Calculated properties

bare Si0.5Ge0.5(100), with buckled dimers (p(2×2)), recoil ejection of Si from the surface, kick 25° from the outward normal at a random open azimuth to the Si atom, which has 3 Si-Ge bonds to the surface and lies 0.88 Å below the highest atom, 1.22 nm² cell at 0 K by PBEsol on r2SCAN geometries (remark: not checked against measurements) → frozen-geometry removal energy E$_{rem}$ of neutral Si 6.21 eV
Si(111), with one Cl on each top Si atom, recoil ejection of SiCl from the surface, kick along the outward normal to the group SiCl as a whole, which has 3 Si-Si bonds to the surface and whose Si lies 2.06 Å below the highest atom, 1.15 nm² cell at 0 K by PBEsol on r2SCAN geometries (remark: the same calculation in r2SCAN missed its lab check on differences between elements' cohesive energies) → rigid separation energy of neutral SiCl from the surface (no atoms relaxed) 5.94 eV
(110)-oriented tungsten with 7.1 × 10¹⁴ fluorine atoms/cm² added to its bare surface, recoil ejection of F from the surface, kick along the outward normal to the F atom, which has 2 F-W bonds to the surface and is outermost, 0.85 nm² cell at 0 K by RPBE on r2SCAN geometries (remark: the same calculation in r2SCAN missed its lab check on differences between elements' cohesive energies) → frozen-geometry removal energy E$_{rem}$ of neutral F 4.88 eV
α-quartz SiO2(0001) with 9.7 geminal silanols per nm², recoil ejection of H from the surface, kick along the outward normal to the H atom, which has 1 H-O bond to the surface and is outermost, 1.44 nm² cell at 0 K by DFT-r2SCAN (remark: not checked against measurements) → frozen-geometry removal energy E$_{rem}$ of neutral H 5.71 eV
β-Si3N4(0001) with 6.0 F and 6.0 NH per nm², recoil ejection of N from the surface, kick along the outward normal to the N atom, which has 3 N-Si bonds to the surface and lies 1.13 Å below the highest atom, 1.50 nm² cell at 0 K by RPBE on r2SCAN geometries (remark: not checked against measurements) → frozen-geometry removal energy E$_{rem}$ of neutral N 10.91 eV
amorphous HfO2 with 6.7 OH per nm², recoil ejection of OH from the surface, kick along the outward normal to the group OH as a whole, which has 1 O-Hf bond to the surface and whose O lies 0.54 Å below the highest atom, 1.19 nm² cell at 0 K by DFT-r2SCAN (remark: not checked against measurements; a learned potential made the glass) → rigid separation energy of neutral OH from the surface (no atoms relaxed) 5.93 eV
bare TiN(100) + 2.8 Cl/nm², recoil ejection of Cl from the surface, kick along the outward normal to the Cl atom, which has 1 Cl-Ti bond to the surface and is outermost, 0.71 nm² cell at 0 K by r2SCAN+rVV10 on r2SCAN geometries (remark: not checked against measurements) → frozen-geometry removal energy E$_{rem}$ of neutral Cl 4.50 eV